Computed values

| Compound | Space group | Case | Theory | Surface energy [J/m²] |
|---|---|---|---|---|
| SnGeO4(001) slab | P2_1/c | 5.1 Å thin film | MACE-MPA-0+D3(BJ) (machine-learned potential) | 1.5 |
| CoV2Se4(010) slab | C2/m | 5.0 Å thin film | PBEsol | 0.7 |